Within ωB97X-D3(BJ), the reactant complex of the gas-phase protolysis HfCl4 + (CH3)3CNH2 → Hf((CH3)3CNH)Cl3 + HCl (singlet) is found to have a r(H–Cl) for the bond made in the reaction of 2.67 Å and a Mayer bond order for the hydrogen–chlorine bond established in the course of the reaction of 0.00.